Computed values

crystal	symmetry	method	result
Cs₄Ce₃USe₈	R-3m	r2SCAN+rVV10	mean Bader charge (Cs) 0.77 e; mean Bader charge (Ce) 1.81 e; mean Bader charge (U) 1.86 e; mean Bader charge (Se) -1.30 e
Er₅Mo₂O₁₂	C2	r2SCAN+U	elastic constant (C44) 58.3 GPa; elastic constant (C55) 86.8 GPa; elastic constant (C66) 59.0 GPa; elastic constant (C15) -4.9 GPa; elastic constant (C25) -4.5 GPa; elastic constant (C35) -2.2 GPa